tetragonal BeCN2 (space group I-42d), (110) slab, film thickness 13.6 Å
functional: HSE
electron affinity χ: 1.66 eV